According to HSE06 ΔSCF on r2SCAN geometries, N incorporated on the O sublattice neighboring S incorporated on the O sublattice (N(O)–S(O)) in β-gallium oxide (charge +3, on the O site with 3 Ga at 1.84 to 1.94 Å, atom: S with 1 N at 1.62 Å, 1 O at 1.66 Å and 2 Ga at 2.36 to 2.46 Å, part of the defect) (remark: such values missed their lab check, which had only other elements) has a S 2p binding energy minus that of sulfur substituting for oxygen in charge state 0 of 5.07 eV.